First-principles data

1. BaZnF4 in I41/a: r2SCAN, of the electrons alone, at long wavelengths refr. index 1.498, birefringence magnitude 0.003; vs measured: BaZnF4 (Cmc21): refractive index 1.517 (at 530 nm, middle principal value)
2. sodium bismuth sulfide (NaBiS2) in R-3m, no. 166: r2SCAN, of the electrons alone, at long wavelengths refr. index 2.760, birefringence magnitude 0.742
3. Ba2ZnO3 in Cmcm, no. 63: r2SCAN, of the electrons alone, at long wavelengths refr. index 1.994, birefringence magnitude 0.137
4. RbLu2O2F3 in Cmmm: r2SCAN, of the electrons alone, at long wavelengths refr. index 1.660, birefringence magnitude 0.165